First-principles data

Formula, Symmetry, Theory, Calculated onset energy in excess of the band gap Eg [eV], Direct-transition absorption onset at α = 10 × 10⁴ cm⁻¹ [eV], Direct absorption coefficient at 589 nm [per μm], "Ideal solar cell efficiency η (thickness L = 0.5 μm, direct absorption) [%]"
C₁₂H₁₅NO₄, No. 2, r²SCAN+rVV10 shifted to the HSE06 gap, 0.23, 2.63, 0.00, 6.3
Sn3GeTe4, R3m, r²SCAN+rVV10 shifted to the HSE06 gap, 0.20, 0.95, 130, 6.2